Calculated properties

According to LDA, aluminium nitride (P4<sub>2</sub>/mnm) has an energy of formation of -1.66 eV/atom. In the lab, AlN (P63mc) shows a formation enthalpy of -76.5 kcal/mol (298 K).